Formula & Space group & Case & Theory & Result \\
\hline
BaSrHfTiO6 & Pmmm & - & GGA-PBE & lattice parameter a 4.109 angstrom; lattice parameter b 5.764 angstrom; c-axis lattice parameter 5.767 angstrom; calculated density 6.654 g/cm³; mean nearest-neighbour distance 2.183 angstrom; minimum distance from Ti to its nearest neighbors 1.982 angstrom \\
trigonal potassium fluorogermanate & - & -0.5% uniaxial strain along [0001] & r2SCAN meta-GGA & theoretical E$_{g}$^dir 7.066 eV \\
tetragonal Nd$_{2}$ZnO$_{4}$ & I4/mmm, No. 139 & - & GGA-PBE & net magnetization 0.9 μB/atom \\
cubic La$_{4}$SbBi$_{3}$ & Pm-3m, No. 221 & - & PET-MAD-S 1.6 (machine-learned potential) & bulk modulus K 40 GPa \\